Calculated properties

compound & theory & remark & result \\
\hline
amorphous Sb24Ge8S68 & r2SCAN+rVV10 & a learned potential made the glass; this method failed its lab check; its conductivities tend to be low & Allen-Feldman thermal conductivity (100 K) 0.149 W/(m K); Allen-Feldman thermal conductivity (150 K) 0.165 W/(m K); Allen-Feldman thermal conductivity (200 K) 0.173 W/(m K); Allen-Feldman thermal conductivity (250 K) 0.178 W/(m K); Allen-Feldman thermal conductivity (400 K) 0.183 W/(m K); Allen-Feldman thermal conductivity (500 K) 0.185 W/(m K) \\
Te$_{0.88}$Sb$_{0.12}$ glass & r2SCAN+rVV10 & a learned potential made the glass; this method failed its lab check; its conductivities tend to be low & Allen-Feldman thermal conductivity (100 K) 0.148 W/(m K); Allen-Feldman thermal conductivity (150 K) 0.154 W/(m K); Allen-Feldman thermal conductivity (200 K) 0.156 W/(m K); Allen-Feldman thermal conductivity (250 K) 0.157 W/(m K); Allen-Feldman thermal conductivity (400 K) 0.158 W/(m K); Allen-Feldman thermal conductivity (500 K) 0.158 W/(m K) \\
aluminum calcium silicon oxynitride glass (Ca/(Al+Ca+Si) = 0.19, Si/(Al+Ca+Si) = 0.16, N/(N+O) = 0.38) & r2SCAN+rVV10 & a learned potential made the glass; this method failed its lab check; its conductivities tend to be low & Allen-Feldman thermal conductivity (600 K) 1.45 W/(m K) \\
amorphous Ti61Zr39 oxide & r2SCAN+rVV10 & a learned potential made the glass; this method failed its lab check; its conductivities tend to be low & Allen-Feldman thermal conductivity (600 K) 1.33 W/(m K) \\
Se$_{0.45}$As$_{0.3}$Te$_{0.25}$ glass & r2SCAN+rVV10 & a learned potential made the glass; this method failed its lab check; its conductivities tend to be low & Allen-Feldman thermal conductivity (600 K) 0.137 W/(m K) \\
silicon-boron-hydrogen glass (39 at.% Si, 45 at.% B and 16 at.% H, 1.946 g/cc) & r2SCAN+rVV10 & a learned potential made the glass; this method failed its lab check; its conductivities tend to be low & Allen-Feldman thermal conductivity (100 K) 0.299 W/(m K); Allen-Feldman thermal conductivity (150 K) 0.404 W/(m K); Allen-Feldman thermal conductivity (200 K) 0.466 W/(m K); Allen-Feldman thermal conductivity (250 K) 0.505 W/(m K); Allen-Feldman thermal conductivity (400 K) 0.560 W/(m K); Allen-Feldman thermal conductivity (500 K) 0.575 W/(m K) \\
amorphous Al92Zr8 oxide & r2SCAN+rVV10 & a learned potential made the glass; this method failed its lab check; its conductivities tend to be low & Allen-Feldman thermal conductivity (600 K) 1.81 W/(m K) \\
S$_{0.53}$Te$_{0.27}$Si$_{0.2}$ glass & r2SCAN+rVV10 & a learned potential made the glass; this method failed its lab check; its conductivities tend to be low & Allen-Feldman thermal conductivity (600 K) 0.165 W/(m K) \\
amorphous Al59Si26Zr15 oxide & r2SCAN+rVV10 & a learned potential made the glass; this method failed its lab check; its conductivities tend to be low & Allen-Feldman thermal conductivity (600 K) 1.35 W/(m K) \\
amorphous Ge7Se62Te31 & r2SCAN+rVV10 & a learned potential made the glass; this method failed its lab check; its conductivities tend to be low & Allen-Feldman thermal conductivity (100 K) 0.126 W/(m K); Allen-Feldman thermal conductivity (150 K) 0.131 W/(m K); Allen-Feldman thermal conductivity (200 K) 0.133 W/(m K); Allen-Feldman thermal conductivity (250 K) 0.133 W/(m K); Allen-Feldman thermal conductivity (400 K) 0.134 W/(m K); Allen-Feldman thermal conductivity (500 K) 0.135 W/(m K) \\
Ta$_{0.59}$Lu$_{0.22}$Si$_{0.19}$O$_{2.19}$ glass & r2SCAN+rVV10 & a learned potential made the glass; this method failed its lab check; its conductivities tend to be low & Allen-Feldman thermal conductivity (600 K) 0.732 W/(m K) \\
amorphous In51Sn29Zn12Ge8 oxide & r2SCAN+rVV10 & a learned potential made the glass; this method failed its lab check; its conductivities tend to be low & Allen-Feldman thermal conductivity (100 K) 0.432 W/(m K); Allen-Feldman thermal conductivity (150 K) 0.567 W/(m K); Allen-Feldman thermal conductivity (200 K) 0.659 W/(m K); Allen-Feldman thermal conductivity (250 K) 0.722 W/(m K); Allen-Feldman thermal conductivity (400 K) 0.819 W/(m K); Allen-Feldman thermal conductivity (500 K) 0.848 W/(m K) \\